First-principles data

Within DFT (r2SCAN), Zn₂Ga₂O₅ (space group Imm2, #44) is found to have a mass density of 5.01 g/cm3, an E_compound − E_competing phases of 141 meV/atom and a cohesive energy of 4.32 eV atom⁻¹.

Within r2SCAN+rVV10, SbAs₂Se₆ (space group C2/c, #15) is found to have a mass density of 5.43 g/cm3, an E_compound − E_competing phases of 111 meV/atom, a cohesive energy of 2.84 eV atom⁻¹ and a DOS(E_F) of 0.28 per eV per atom.

BaZnOTe (space group R3m, #160) was studied in rev-vdW-DF2, where its mass density equals 5.57 g/cm3 and its E_compound − E_competing phases equals -26 meV/atom.

Within DFT (r2SCAN), Al₂TeS₄ (space group I4/m, #87) is found to have a mass density of 3.07 g/cm3, an E_compound − E_competing phases of 21 meV/atom and a cohesive energy of 3.91 eV atom⁻¹.

NbB₂ (space group R3̄m, #166) was studied in DFT (r2SCAN), where its mass density equals 6.42 g/cm3, its E_compound − E_competing phases equals 73 meV/atom, its cohesive energy equals 6.95 eV atom⁻¹ and its DOS(E_F) equals 0.11 per eV per atom. Experimentally, NbB2 (hexagonal, P6/mmm) has a cohesive energy of 7.05 eV per atom (atomization energy from thermochemical data at 298 K). Experimentally, NbB2 (ε, hexagonal, P6/mmm) has a density of 7 g/cm³ (theoretical density from lattice).

Within r2SCAN+rVV10, chalcopyrite MgSnAs₂ is found to have a mass density of 4.44 g/cm3, an E_compound − E_competing phases of -24 meV/atom and a cohesive energy of 3.25 eV atom⁻¹.

Within DFT (r2SCAN), Be₃Sn₂P₄Se (space group F222, #22) is found to have a mass density of 3.99 g/cm3, an E_compound − E_competing phases of 18 meV/atom and a cohesive energy of 3.81 eV atom⁻¹.

Within DFT (r2SCAN), Cs8AuTl3In8 (space group R-3c) is found to have a mass density of 5.14 g/cm3, an E_compound − E_competing phases of 15 meV/atom and a cohesive energy of 2.00 eV atom⁻¹.